First-principles data

trigonal MnBi2Ba3O9 [No. 164] / r2SCAN+U / Mn 3d orbital occupancy per atom: 4.9 / Mn 3d-band center vs. E_F (occupied states): -3.89 eV / O 2p orbital occupancy per atom: 5.1 / O 2p-band center vs. E_F (occupied states): -2.85 eV